Computed values

PbCdSe2 (R-3m) by r2SCAN → cell parameter a 4.185 angstrom, c-axis length 41.19 angstrom, D$_{calc}$ 7.614 g/cm^3, ⟨d$_{NN}$⟩ 2.937 angstrom, minimum distance from Se to its nearest neighbors 2.864 angstrom, longest Se–X distance (X = first-shell neighbor) 3.062 angstrom